{"compound": "Cu2Ga2YZr", "space_group": "P-6m2, #187", "method": "SOGGA11", "E_form [eV atom⁻¹]": -0.5}